First-principles data

Formula; Space group; System; Method; Result
Bi₄Ti₉O₁₈; #2; -; r2SCAN; "shear elastic modulus 22 GPa; Young's modulus E 57 GPa"
ordered In₀.₅Ga₀.₅F₃; #148; -; r2SCAN+rVV10; bulk elastic modulus 40 GPa
Pt₃In₅; #129; -; r2SCAN; magnetization M 0.00 μB per atom
ordered LiMg₀.₂₅Cd₀.₅Zn₀.₂₅TeBr; #26; (1 0 0) surface plane; r2SCAN; surface formation energy 0.21 J m⁻²